KScTi₂O₆ [#7]
functional: r2SCAN+U
ΔHf: -3.22 eV/atom

Fe₂BeAl [#225], ISPIN = 1
functional: r2SCAN
density: 5.98 g/cc
crystal binding energy relative to isolated atoms: 3.98 eV/atom
DOS(EF): 1.528 per eV per atom

Zn₂AlCr₃Te₈ [#166]
functional: r2SCAN
density: 5.92 g/cc
formation energy with respect to competing phases: 16 meV/atom
crystal binding energy relative to isolated atoms: 3.01 eV/atom

BaAl₂Se₄ [#97]
functional: HSE06
theoretical direct band gap: 4.18 eV

SmN [#225]
functional: PBE
incompressibility: 147 GPa

Cs₂CoAl₂O₅ [#166]
functional: r2SCAN+U
net spin moment: 0.00 μB per atom

FePS3 [P-1]
functional: r2SCAN+rVV10
saturation magnetic polarisation Js: 0.00 T
magnetic energy difference ΔE = E_other − EFM (lowest-energy other order): -36 meV per magnetic atom

NaReO3 [Fd-3m]
functional: r2SCAN
ΔHf: -1.73 eV/atom